Calculated properties

Ti2SiMoC4 (space group P3m1), B substituting for C (next to 1 Si and 3 Ti), 1 in 16
functional: r2SCAN
lattice constant a: 3.244 Å
lattice parameter c: 10.94 Å
⟨d_NN⟩ (dopant site, 4-fold coordination): 2.065 Å
relative change in volume per atom: 1.067 %

TiAgCuAl (space group P4mm), (110) surface, 8.0 Å film
functional: r2SCAN
density of states within about 0.2 eV of the Fermi energy: 0.796 states/eV per atom

LiCN4H2O (space group P-1)
functional: HSE12
calculated energy gap: 6.0 eV

Ge8SSe2Te5 (space group Pm)
functional: PBEsol
calculated largest spacing between adjacent energy levels near the Fermi level: 0.287 eV
calculated electronic gap between occupied and empty levels: 0.287 eV

AgAl intermetallic (space group P4/mmm), (100) facet, 4.3 Å film
functional: PBEsol
γ_surf: 1.1 J m-2

BSe (space group Fmm2), nanosheet, 3 layers
functional: r2SCAN+D3(BJ)
electron affinity: 3.0 eV

MgHOF (space group Pnma), oxygen-site chlorine (ClO), 1 in 8
functional: SCAN
remark: doubtful: it includes the strain energy of another functional's geometry
substitutional energy: 7.1 eV

Zr5FePt2 (space group Pbam), (100) surface, 10.7 Å film
functional: HSE06
calculated energy gap: 0.0 eV

IrCo2Ga intermetallic (space group F-43m), (110) facet, 4.1 Å film
functional: r2SCAN
calculated energy gap: 0.0 eV

PuIn intermetallic (space group P4/mmm), (110) facet, 8.8 Å film
functional: LDA
calculated energy gap: 0.0 eV

scheelite-type SrMoO4, oxygen-site hydrogen (HO), 12.5% H
functional: optB86b-vdW
net spin magnetic moment per cell: 1 μB

ZrCu2Zn (space group Fm-3m), (110) surface, 10.8 Å film
functional: PBEsol
density of states within about 0.2 eV of the Fermi energy: 0.471 states/eV per atom